LaAu (space group Pnma) was studied in DFT (r2SCAN), where its root-mean-square displacement of La along one axis at 0 K equals 0.039 Å and its root-mean-square displacement of Au along one axis at 0 K equals 0.038 Å. Within r²SCAN + spin-orbit coupling, Cu2InBSe4 (space group I-4) (remark: The undoped crystal's own electrons and holes change the coefficient by 10 μV/K or more up to 10¹⁸ per cm³ at 900 K, and the second set's often at heavier doping and lower temperature too. Those values hang on the gap, and on giving electrons and holes the same relaxation time. r2SCAN usually makes a gap too narrow. HSE06 gives these bands a gap of 1.63 eV) is found to have an intrinsic a-axis thermopower at 600 K of -594 μV/K, an intrinsic a-axis thermopower at 900 K of -395 μV/K, an undoped thermopower at 600 K with ∇T along c of -523 μV/K and an undoped thermopower at 900 K with ∇T along c of -348 μV/K. trigonal Tl3V5O14 (space group P31m) was studied in DFT (r2SCAN) (remark: signs depend on the cell's orientation), where its bare electronic contribution to r51 equals 3.25 pm/V, its bare electronic contribution to r13 equals 2.37 pm/V, its bare electronic contribution to r33 equals 0.82 pm/V and its bare electronic contribution to r11 equals -0.29 pm/V. Electrons in Sr4BiAsO (space group I4mm) was studied in r²SCAN + spin-orbit coupling, where its highest power factor normalised by the relaxation time at 300 K equals 2.6 ×10¹⁰ W/(m K² s), its highest power factor normalised by the relaxation time at 600 K equals 9.8 ×10¹⁰ W/(m K² s) and its highest power factor normalised by the relaxation time at 900 K equals 20 ×10¹⁰ W/(m K² s).